We ran HSE06 on r2SCAN+rVV10 geometries on the Ga₂S₃ analogue of monolayer α-In₂Se₃ (-1% equibiaxial strain, relaxation seeded with a polar structure, top/bottom metal coordination 6/4) (remark: not checked against measurements) and found that its VBM vs. upper vacuum level (at 0.27 of Γ→M) is -7.438 eV and its CBM at M vs. vacuum (top surface) is -4.723 eV.